First-principles data

1. 2H-MoTe2 (P63/mmc), Pb on Mo's site: HSE06 nearest-neighbour Pb–Te distance, charge state -2 2.95 Å, off-center displacement of Pb (charge state -2) 0.11 Å